Simulation summary

DFT-r2SCAN run on Ta4CuAu2 (space group Cmmm), on the lattice of Ta4CuNi2 finished: lowest optical-branch frequency at the BZ center (negative for an imaginary mode) = 81.03 cm-1
PET-OMAD-S (machine-learned potential) run on rhombohedral AlBNAs (space group R3m, No. 160) finished: lowest optical-branch frequency at the BZ center (negative for an imaginary mode) = 151.8 cm-1
DFT-PBEsol run on rhombohedral ordered BeMgSe1.5Te0.5 (space group R3m, No. 160), +2% uniaxial strain along [1-100], other dimensions held finished: lowest optical-branch frequency at the BZ center (negative for an imaginary mode) = 24.20 cm-1
DFT-HSE06 run on Ti3Se (space group R-3c) finished: lowest optical-branch frequency at the BZ center (negative for an imaginary mode) = -104.7 cm-1
MACE-MPA-0 (machine-learned potential) run on cubic MgTiNi4 (space group F-43m, No. 216) finished: lowest optical-branch frequency at the BZ center (negative for an imaginary mode) = 87.76 cm-1
BLYP run on trigonal Ca2H3Br (space group P-3m1, No. 164) finished: lowest optical-branch frequency at the BZ center (negative for an imaginary mode) = 84.06 cm-1
DFT-HSE06 run on orthorhombic Hf2Pd2LiAg (space group Amm2, No. 38) finished: lowest optical-branch frequency at the BZ center (negative for an imaginary mode) = 33.78 cm-1
DFT-PBEsol run on monoclinic ordered In0.75Al0.25P0.75Sb0.25 (space group Cm, No. 8) finished: lowest optical-branch frequency at the BZ center (negative for an imaginary mode) = 34.53 cm-1
DFT-r2SCAN run on alpha-Sr2VO4 (space group I4/mmm, No. 139) finished: lowest optical-branch frequency at the BZ center (negative for an imaginary mode) = 126.5 cm-1
DFT-PBEsol run on rhombohedral ordered Mg0.6Zn0.4S0.6Se0.4 (space group R3m, No. 160), at 2 GPa finished: lowest optical-branch frequency at the BZ center (negative for an imaginary mode) = 30.23 cm-1, mean high-frequency relative permittivity = 5.261, orientationally averaged refractive index in the long-wavelength limit = 2.294, Δn (n_e − n_o) = -0.078
DFT-PBEsol run on K2NiF4-type Rb2ZnF4 (space group I4/mmm) finished: lowest optical-branch frequency at the BZ center (negative for an imaginary mode) = 75.34 cm-1, isotropic average of the lattice thermal conductivity tensor at 300 K = 1.853 W m-1 K-1, lattice thermal conductivity perpendicular to the c axis at 300 K = 1.976 W m-1 K-1, lattice thermal conductivity κ_L along c at 300 K = 1.608 W m-1 K-1, Tr(κ_L)/3 at 300 K with zero isotopic mass variance = 1.856 W m-1 K-1
DFT-PBEsol run on tetragonal SrCoCu2O4 (space group P4/mmm, No. 123) finished: lowest optical-branch frequency at the BZ center (negative for an imaginary mode) = 107.8 cm-1